[hybrid DFT (HSE06)] Al2K2Sb2O7 in P-3m1, #164: calculated minimum direct energy gap = 4.77 eV